Simulation summary

RPBE//rev-vdW-DF2 gives the reaction SiHF* → SiF* + H* on Si-terminated ZrSi2(021) (axes c < a < b) (remark: the barrier may be too low, as DFT didn't follow the whole path) an activation barrier from the adsorbed reactant of 0.21 eV.
HISS predicts that substitutional carbon (C_O) with additional hydrogen near the a-Al2O3/a-InGaZnO4 heterointerface (3.5 Å from interface 2 on the amorphous InGaZnO4 side) (remark: one site in one model; the glass itself may hold the carrier; the passivant doesn't stay bonded at the defect; includes a wider rearrangement of the stack; an unsure charge correction; the same calculation in HSE06 missed its lab check) has a transition level above valence band of amorphous InGaZnO4 (+7/+5) of 2.95 eV and a transition level above valence band of amorphous InGaZnO4 (+5/+1) of 3.20 eV.
r2SCAN+rVV10 gives a free-standing (001) film of 4 cation layers cut from tetragonal (P42/nmc) Hf0.5Zr0.5O2 (indexed on a 3.6 × 3.6 × 5.2 Å cell, Hf and Zr in alternate planes, in-plane lattice relaxed, with areas as cut, bare) (remark: not checked against measurements; the film left that phase as it relaxed, and what it became depends on the search) a higher principal in-plane strain from the bulk's lattice (positive if tensile) of 8.49 %.
r2SCAN meta-GGA gives F on Te's site next to a vacancy of Cd in zinc-blende CdTe (F-43m) (charge -1) a Bader charge of Cd (mean over 2 atoms 5.0 Å from the defect's centre) of 0.58 e, a Bader charge of Te (mean over 2 atoms 5.2 Å from the defect's centre) of -0.60 e, a Bader charge of Cd (one atom 6.2 Å from the defect's centre) of 0.59 e and a Bader charge of Cd (mean over 2 atoms 6.4 Å from the defect's centre) of 0.59 e.
r2SCAN meta-GGA predicts that P incorporated on the Si sublattice neighboring C incorporated on the N sublattice in orthorhombic Si2N2O (Cmc2_1, No. 36) (lowest-energy configuration for each charge state) (remark: not checked against measurements) has a lowest principal value of the elastic dipole (positive if it expands the crystal) (charge 0) of -4.0 eV, a middle principal value of the elastic dipole (positive if it expands the crystal) (charge 0) of -0.1 eV and a highest principal value of the elastic dipole (positive if it expands the crystal) (charge 0) of 1.7 eV.
r2SCAN+rVV10//rev-vdW-DF2 gives the reaction TiCpCl3* + Si* → TiCpCl2* + SiCl* on Si-terminated TiSi(210) (axes b < c < a) (remark: the same calculation in rev-vdW-DF2 missed its lab check; the saddle is only one stage's, and another may be higher; DFT didn't follow the whole path) an activation barrier from the separately adsorbed reactants of 0.65 eV.
ωB97M-V//ωB97X-D3(BJ) predicts that the gas-phase ion-pair formation e⁻ + YEt2(OH) → YEt(OH)⁺ (rearranged) + C2H5⁻ + e⁻ (remark: not checked against measurements) has a thermochemical threshold energy at 0 K of 8.26 eV.
r2SCAN+rVV10 predicts that the band of the Si-N stretch of NH2 bonded to Hf and Si (mixed with the motion of the slab's own bonds; 5 modes per cell) at the reacting site before the step N-HfCl3* + N2H4 → N-HfCl2(NHNH2)* + HCl (earlier: HfCl4 binds at N-H and loses Cl as HCl) on β-Si3N4(0001) surface terminated with 6.0 NH2 and 6.0 NH per nm² (1.5 nm² supercell) (remark: not checked against measurements) has an infrared intensity (per cell, field normal to the surface) of 150 km/mol.
r2SCAN+rVV10 predicts that the band of the bend of OH bonded to Si (the higher in wavenumber of 2 such; 2 modes per cell) at the reacting site after the step O-SiMe3* + Sn(NMe2)4 → O-Sn(NMe2)3* + SiMe3(NMe2) (earlier: SiMe3(NMe2) binds at O-H and loses NMe2 as HNMe2) on α-cristobalite SiO2(101) with 4.9 single silanols per nm² (1.6 nm² cell) (remark: the product may have lower forms) has a share of the named motion in the band of 70 %.
r2SCAN meta-GGA predicts that single-layer SnS-type Sn2SeTe with upper Sn/Se and lower Sn/Te atoms (zigzag-polarized form, at the polar phase's lattice) (remark: not checked against measurements) has an energy relative to the polar form of 118.81 meV per 4-atom cell.
r2SCAN on HSE06 geometries gives Fe on Ga's site next to Mg on Ga's site in β-Ga2O3 (C2/m) (charge +1, spin 3/2, on the Ga site with 6 O at a mean 2.00 Å and the Ga site with 6 O at a mean 2.00 Å, about C1 symmetry, nucleus: O with 1 Fe at 1.75 Å, 1 Ga at 1.92 Å and 1 Mg at 2.17 Å, 1.75 Å from the atom with the most spin) (remark: the ground state is unsure) a quadrupole coupling eQVzz/h of ¹⁷O of -6.07 MHz and a net spin on the atom (in its Voronoi cell) of 0.223 electrons.
ωB97X-D3(BJ) gives the pre-reactive complex for the protonolysis reaction TaBr3F2 + HF → TaBr2F3 + HBr in the gas phase (2S+1 = 1) a H-Br distance (bond that the reaction forms) of 2.40 Å and a H-Br Mayer bond order (bond that the reaction forms) of 0.07.